Compound & Case & Theory & Remark & Result \\
\hline
AlMe3 adsorbed on amorphous SiO2 with 4.1 Si-CH3 per nm² & coverage 0.69 per nm², reacted: split into AlC2H6 (on O) and CH3 (on Si), 1 Al-C bond opened & HSE06-D3//r2SCAN+rVV10 & not checked against measurements; one small patch, and a learned potential made the glass; counts from the monomer, though the vapour can be largely dimers; other products may be lower & reactive adsorption energy from the gas (negative if exothermic) -2.09 eV \\
H interstitial in low-density amorphous InGaZnO4 (5.53 g/cm³) & 168-atom cell, configuration 6, Fermi energy at the conduction band edge, ½H2 reference & HSE & a learned potential made the glass; not checked against measurements; includes a lasting rearrangement of the glass & formation energy of a hydroxyl with two nearby trapped electrons at the most stable site in charge state -1 -0.23 eV \\
the reaction CH3N* → CH3* + N* on Ru(0001) & - & non-spin-polarized r2SCAN+rVV10//rev-vdW-DF2 in VASP & the same calculation in rev-vdW-DF2 missed its lab check; these minima needn't be the lowest & intrinsic forward barrier from the minimum immediately before the transition state 1.460 eV; reverse activation barrier from the local minimum immediately after the transition state 1.769 eV \\
(110) surface of silicon with every outermost atom terminated by a single hydrogen atom & etch step (*Si)(*SiH)2SiH + HF(g) + H2O(g) → (*Si)(*SiH)SiHF + *SiH2 + H2O(g) (HF breaking the Si-Si chain bond, with H2O as the proton's relay), 1.25 nm² surface cell & HSE06-D3(BJ)//r2SCAN+rVV10 & not checked against measurements & simultaneous adsorption energy of both reactant molecules (below zero when bound) -0.65 eV; E_rxn (non-interacting products minus non-interacting reactants) -0.07 eV; adsorbed product complex energy with respect to the isolated reactants -0.25 eV; desorption energy E_des of the volatile product 0.18 eV \\
hydroxylated (-111) surface of monoclinic HfO2 with 2.3 terminal and 2.3 bridging OH groups per nm² & O atom (bonded to C, and to Hf of the surface) of intact adsorbed butanal, areal coverage of 0.76 per square nanometer & HSE06 ΔSCF on r2SCAN+rVV10 geometries & its lab check passed, but had no case like this; a bond of the surface opens & oxygen 1s ionisation energy referred to the adsorbate-free surface's vacuum level after calibration against a single measured line 535.60 eV; O 1s binding energy shift relative to the substrate peak 0.41 eV \\
the reaction MoF6* → MoF5* + F* on Mo(110) precovered with 10.7 F per nm² & 1.12 nm² cell & optB88-vdW//rev-vdW-DF2 & the same calculation in rev-vdW-DF2 missed its lab check on clean surfaces' barriers; the layer rearranges into a higher form than its reference, and a lower one may exist; the layer has a lower arrangement that the search missed; DFT didn't follow the whole path & activation energy (Ea) relative to the adsorbed reactant state 0.31 eV \\